GaN (11-20) [P63mc]/CaNb2O6 (100) [Pbcn] interface by r2SCAN+rVV10 → work of separation 1.08 J m-2, shortest interfacial contact distance 2.00 angstrom, dipole potential step across the interface 3.30 eV
Ti3Lu in contact with amorphous ZrO2 by DFT (r2SCAN) (remark: a learned potential made the glass; this method failed a lab check: effective work function on HfO₂) → EWF 3.61 eV
Fm-3m RbI(100) on Pbcn AlTaO4(010) by r2SCAN+rVV10 → work of separation 0.324 J m-2, shortest interfacial contact distance 2.91 angstrom, dipole potential step across the interface -0.526 eV
Ni3Sn4 (100) [C2/m]/HfZrO4 (001) [P-1] [baddeleyite (001)] interface by r2SCAN+rVV10 (remark: this method failed a lab check: work of separation) → work of separation 0.998 J m-2
Ba2ZnAs2 (010) [Ibam]/Sc2Te3 (001) [Fddd] interface by r2SCAN+rVV10 → work of separation 0.622 J m-2, shortest interfacial contact distance 2.68 angstrom, dipole potential step across the interface -1.87 eV
Al (100) [Fm-3m]/Rb2Se (111) [Fm-3m] interface, lattice match 2 by r2SCAN+rVV10 → shortest interfacial contact distance 3.66 angstrom, dipole potential step across the interface 1.28 eV
PtS2 (0001) [P-3m1]/RbErO2 (0001) [R-3m] interface by r2SCAN+rVV10 → work of separation 0.428 J m-2, shortest interfacial contact distance 3.51 angstrom, dipole potential step across the interface 3.54 eV
PdCu3 (100) [Pm-3m]/TiN (100) [Fm-3m] interface by r2SCAN+rVV10 → work of separation 2.03 J m-2, shortest interfacial contact distance 2.24 angstrom, work function difference (film minus the substrate) 2.15 eV
CoAl(110) on TiN(001) (rock salt structure) by r2SCAN+rVV10 → work of separation 2.06 J m-2, work of adhesion Wad (at most 2γ_metal) 2.06 J m-2, wetting angle 103 degrees, interfacial distance 2.20 angstrom
Mo2B (211) [I4/mcm]/Ag3Sn (100) [Pmmn] interface by r2SCAN+rVV10 → work of separation 2.83 J m-2, shortest interfacial contact distance 2.23 angstrom, work function difference (film minus the substrate) 0.150 eV
AlAs (110) [F-43m] on BaTiO3 (110) [P4mm], lattice match 3 by r2SCAN+rVV10 with HSE06 band edges → VBO (film relative to the substrate) 2.99 eV, CBO (film relative to the substrate) 1.68 eV
ML ZrS2/1T-TaS2 interface by r2SCAN+rVV10 → unrelaxed W_sep 0.259 J m-2, interlayer distance 3.23 angstrom, contact work function 5.19 eV, E_vac(with sheet) − E_vac(without sheet) 0.185 eV
ZrW2 (110) [Fd-3m]/CdZnTe2 (100) [P-4m2] [zincblende (110)] interface by r2SCAN+rVV10 (remark: this method failed a lab check: work of separation) → work of separation 2.42 J m-2
R-3m RbHoO2(10-14) on Fm-3m K2Se(110) by r2SCAN+rVV10 with HSE06 band edges (remark: 4f levels left out) → VBO (film relative to the substrate) -0.447 eV, CBO (film relative to the substrate) 1.66 eV
Al0.25Ga0.75As0.875P0.125/AlP0.3125As0.6875 heterojunction, strained to AlP0.3125As0.6875 (001) by HSE06 with spin–orbit coupling → CBO (second layer relative to the first layer) -0.327 eV, VBO (first layer relative to the second layer) 0.543 eV, calculated bandgap of the first layer 1.79 eV, calculated bandgap of the second layer 2.01 eV
Pm-3m BaSnO3(110) on Pn-3m Cu2O(110) by r2SCAN+rVV10 with HSE06 band edges → VBO (film relative to the substrate) -2.03 eV, CBO (film relative to the substrate) -1.39 eV
P42/mnm MoO2(100) on Pn-3m SiC2N4(111) by r2SCAN+rVV10 (remark: this method failed a lab check: work of separation) → work of separation 1.08 J m-2
Y2N (space group R-3m), (10-14)-oriented surface by DFT (r2SCAN) → E_vac − EF 2.75 eV
Pb (100) [Fm-3m] deposited on RbI (100) [Fm-3m] by r2SCAN+rVV10 with HSE06 band edges (remark: this method failed a lab check: a barrier's change between two metals on one substrate) → n-type barrier height 2.05 eV, p-type barrier height 2.56 eV
Ta2C (01-11) [P-3m1] deposited on Nb2O5 (100) [C2/c] by r2SCAN+rVV10 with HSE06 band edges (remark: this method failed a lab check: a barrier's change between two metals on one substrate) → n-type barrier height 0.767 eV, p-type barrier height 3.34 eV
GaP (100) [F-43m]/MgTe (11-20) [P63mc] interface by r2SCAN+rVV10 → work of separation 0.901 J m-2, shortest interfacial contact distance 2.54 angstrom, dipole potential step across the interface -0.349 eV
KAs (001) [P212121]/BP (110) [F-43m] interface by r2SCAN+rVV10 → work of separation 0.482 J m-2, shortest interfacial contact distance 3.09 angstrom, dipole potential step across the interface -2.83 eV
NaScO2 (10-14) [R-3m]/Ba2SnO4 (001) [I4/mmm] interface by r2SCAN+rVV10 → work of separation 0.614 J m-2, shortest interfacial contact distance 2.18 angstrom, dipole potential step across the interface 0.960 eV
Pmmn TaNi3(001) on P-3m1 Ge2Sb2Te5(0001) by r2SCAN+rVV10 (remark: this method failed a lab check: work of separation) → work of separation 1.79 J m-2
SnF3 (110) [Fm-3m]/GeO2 (110) [P42/mnm] interface by r2SCAN+rVV10 → work of separation 0.489 J m-2, shortest interfacial contact distance 1.77 angstrom, dipole potential step across the interface 1.01 eV
MoO2 (100) [P42/mnm]/Ti3Al (10-10) [P63/mmc] interface, lattice match 2 by r2SCAN+rVV10 → work of separation 4.35 J m-2, shortest interfacial contact distance 1.91 angstrom, work function difference (film minus the substrate) 2.72 eV
Zn (0001) [P63/mmc]/La2BiO2 (101) [I4/mmm] interface by r2SCAN+rVV10 → work of separation 0.877 J m-2, shortest interfacial contact distance 2.08 angstrom, work function difference (film minus the substrate) 2.32 eV
PaAs2 (001) [P4/nmm] deposited on AlInP2 (001) [P-4m2] [zincblende (100)] by r2SCAN+rVV10 with HSE06 band edges (remark: this method failed a lab check: a barrier's change between two metals on one substrate) → n-type barrier height 1.35 eV, p-type barrier height 0.835 eV
Pm-3m Ca3BiN(100) on R-3c AlF3(01-12), fit 3 by r2SCAN+rVV10 → work of separation 1.51 J m-2, shortest interfacial contact distance 1.83 angstrom, dipole potential step across the interface -2.57 eV
Fm-3m SnTe(100) on Fm-3m MgO(100) by r2SCAN+rVV10 → work of separation 0.412 J m-2, shortest interfacial contact distance 3.10 angstrom, dipole potential step across the interface 0.395 eV
Au (110) [Fm-3m] deposited on K2Te (110) [Fm-3m], lattice match 2 by r2SCAN+rVV10 with HSE06 band edges (remark: this method failed a lab check: a barrier's change between two metals on one substrate) → n-type barrier height 1.24 eV, p-type barrier height 1.54 eV
Cu2SiSe3 (010) [Cc]/AlInP2 (112) [P-4m2] [zincblende (110)] interface by r2SCAN+rVV10 → work of separation 1.60 J m-2, shortest interfacial contact distance 2.22 angstrom, dipole potential step across the interface 0.450 eV